Computed values

We ran PBE on cubic BaSrZrRuO$_6$ [F$\bar{4}$3m] (remark: doubtful: it includes the strain energy of another functional's geometry) and found that its formation energy referenced to the I4/m phases of Sr$_2$ZrRuO$_6$ and Ba$_2$ZrRuO$_6$ is 7.619 meV/atom.